amorphous Al₂O₃ on an amorphous InGaZn₄O₇ substrate, O atom (bonded to 3 Al at 1.76 to 1.80 Å; 1.9 Å into the amorphous Al2O3 from the interface) in a stack; r²SCAN ΔSCF on HSE06 geometries (remark: atoms' shifts narrowly missed their lab check; one small model of the interface); O 1s core-level shift with respect to the mean binding energy in the a-Al₂O₃ interior 0.83 eV
heavily doped InSb (F-43m) with 6.25% substitution of In by Mg ([Mg] = 9.0×10²⁰ cm⁻³), regular array of uncharged dopant atoms, r2SCAN+rVV10-optimized cell of the undoped host, spin-orbit effects omitted; TASK on r²SCAN geometries (remark: not checked against measurements); impurity scattering potential for holes (rms matrix element times cell volume) at q = 0.68 Å⁻¹ and 0.27 eV from the valence band edge 28 eV Å³
HfSSe/ZrS₂ van der Waals bilayer sliding from AbC AcB to AbC BaC stacking, upper HfSSe layer with S facing ZrS₂, Se facing vacuum and Hf in between, registry given bottom first, anions in caps, strained to a shared lattice constant a; r²SCAN+rVV10 (remark: not checked against measurements); unit-cell parameter 3.682 Å; in-plane strain εxx = εyy of the ZrS₂ layer 0.14 %; biaxial strain, HfSSe layer with S-Hf-Se ordering from the bottom -0.14 %; magnitude of the electrostatic potential drop across a lone HfSSe layer on this lattice 0.052 V; Δ(V_vac,top − V_vac,bottom) -44.6 mV; out-of-plane 2D switchable polarisation (magnitude of ΔPz/2) 0.197 pC/m
the reaction Ir(MeCp)(cod)* → Ir(cyclo[C(CH2)CHCHCHCH])(cod)* + H* on Ir(111) precovered with 7.4 O per nm², 1.61 nm² cell, cod: 1,5-cyclooctadiene; RPBE//rev-vdW-DF2 (remark: it binds differently on the clean surface); transition-state energy relative to that on the clean surface, both referenced to the gas phase 0.79 eV
monoclinic HfO2 [P21/c], W on Hf's site next to a vacancy of Hf, net spin 0 μB at charge -2 and 1 μB at charge -3; r2SCAN (remark: the host also self-traps holes; such barriers missed their lab check, and real ones can be far lower); ΔEb for hole capture, q = -3 (classical, from potential energy curves along the configuration coordinate) 1.82 eV; hole capture barrier from Marcus theory (initial charge state -3) 1.65 eV
hexagonal La2O3 [P-3m1], Ge on La's site next to interstitial O, charge -1, on the O site with 4 La at 2.37 to 2.45 Å, atom: O with 4 La at 2.30 to 2.63 Å and 3 O at 2.84 to 2.87 Å, part of the defect; r2SCAN; ground-state partial charge on oxygen from Bader analysis -1.36 e
a parallel bilayer of GaSe in AbbA BccB stacking, under a vertical pressure of 4 GPa, sites lettered from the bottom, anions in capitals; optB86b-vdW (remark: not checked against measurements); change in electrostatic potential from the bottom vacuum to the top vacuum -50.9 mV; rigid-layer shear mode frequency 24.5 cm⁻¹; out-of-plane rigid-layer mode frequency 44.5 cm⁻¹; site-averaged interlayer electrostatic potential difference φ_upper − φ_lower -52.6 mV
bare Pd(111), surface Pd atom (bonded to 9 Pd, and to Cl of the adsorbate; level with the adsorbate-free surface's top heavy atom; one of 6 alike) beside reacted Si2Cl6 (split into Cl3Si (on Pd), 2 × Cl (on Pd) and ClSi (on Pd)), coverage 0.95 per nm²; RPBE ΔSCF on r²SCAN+rVV10 geometries (remark: its lab check passed, but had no case like this; other products may be lower); Pd 3d5/2 core-level binding energy (CLBE, Fermi-level reference, aligned to one measured peak) 334.98 eV; Pd 3d5/2 chemical shift referenced to the substrate's own Pd 3d5/2 line -0.11 eV
F diffusion along the coincidence-site-lattice interface between Ir(111) and Ta-terminated WC-structured TaN(0001), commensurate 16:13 interface supercell, rotated 13.9°, TaN strained 2.7%/2.7%; PBEsol (remark: the same calculation in r2SCAN missed its lab check; an idealized interface); activation energy for migration of interstitial F along [1̄01] 3.54 eV; activation energy for migration of interstitial F along [12̄1] 3.54 eV
amorphous 2:3:1 indium-gallium-zinc oxide, O atom (bonded to 1 Ga and 3 Zn; 3.30 Å from the defect) at an O vacancy holding one H (charge -1; as H on metal; the missing O was bonded to 1 In, 2 Ga and 1 Zn; nearest metals Zn at 1.6 Å, Ga at 2.0 Å, Ga at 2.1 Å, In at 2.5 Å and Ga at 2.9 Å); HSE06 on r²SCAN geometries (remark: such values missed their lab check; a learned potential made the glass; it may ionize in a larger cell; metals trap two of the electrons, and in HSE06 such forms are almost never as stable as charge +1); ¹⁷O C_Q -2.98 MHz
aqueous cleavage of the Si-C bond of SiH-CH2 at a corner of the cage Si4(CH2)6, whose other corners bear H (a cluster model of SiC) by acid hydrolysis with H3O⁺, reactants plus 3 explicit H2O, etchant conc. 1 M, dissociative mechanism; ωB97M-V/C-PCM//B3LYP-D4 (remark: this method missed its lab check; probably too high, as the hydronium must stay beside the bond); G(reactant complex) − G(separated reactants) at 25 °C 48.1 kJ/mol; TS1 free energy relative to the separate reactants at 25 °C (3 H transfers) 168.3 kJ/mol; relative Gibbs free energy of Int1 (bond unbroken, 25 °C, separated reactants = 0) 155.7 kJ/mol; G(INT2) − G(separated reactants) at 25 °C (bond cleaved, no new bond in its place) 174.9 kJ/mol; G(product complex) − G(separated reactants) at 25 °C -26.3 kJ/mol
amorphous In-Zn oxide (In:Zn = 1:2), In atom (bonded to 6 O at 2.12 to 2.22 Å), defect-free, quenched sample 7; HSE06 on r²SCAN geometries (remark: such values missed their lab check, which had only other elements; a learned potential made the glass); ¹¹⁵In NQCC (C_Q) -175 MHz
amorphous Zr₂Al₂O₇ network, reaction Zr-O + H2 → Zr-H + H-O of one molecule with one Zr-O bond, for one 2.17 Å bond chosen as representative, with 7 O around the Zr under attack and 1 Al plus 2 Zr around the leaving O, at 97° and 107° to the bond; rev-vdW-DF2 on r²SCAN+rVV10 geometries (remark: barely checked against measurements; a learned potential made the glass; other bonds change too; probably about 0.2 eV too low, to judge by coupled cluster on molecules; the search is unsure in glasses with a metal; the attacked bond doesn't fully break); relative TS energy ΔETS (w.r.t. the gas-phase reactant and guest-free glass) 2.31 eV; barrier to reaction from the molecule's energetically most favourable state beside the bond 1.71 eV
O diffusion along the Σ7 (321)[-111] symmetric tilt grain boundary in fcc Cu; RPBE (remark: the same calculation in r2SCAN missed its lab check); relative stability of substitutional O (energy above the lowest-energy O state there) 0.10 eV; E(O_i) − E(most stable O state there) 0.00 eV
amorphous InZnO_x (In/Zn = 1/3), O atom (bonded to 4 Zn at 1.92 to 2.12 Å), non-defective cell, melt-quench realization 7; HSE06 on r²SCAN geometries (remark: such values missed their lab check; a learned potential made the glass); ¹⁷O C_Q 1.83 MHz
amorphous 2:1:3 indium-gallium-zinc oxide, O atom (bonded to 1 In and 3 Zn at 1.96 to 2.19 Å), non-defective cell, melt-quench realization 5; HSE06 on r²SCAN geometries (remark: such values missed their lab check; a learned potential made the glass); ¹⁷O C_Q -2.42 MHz